{"compound": "Cu2LaSrAs2", "space_group": "P-3m1, trigonal", "method": "GGA-PBEsol", "remark": "without LO-TO splitting", "highest Γ-point phonon frequency [cm-1]": 229}